First-principles data

When substitutional vanadium on the W site (site 3 of 3) in TaW6 [#139] (1-in-30 replacement) is calculated with DFT (PBEsol), the mean density of states in a window of roughly ±0.4 eV centred on EF is 0.395 states/eV per atom.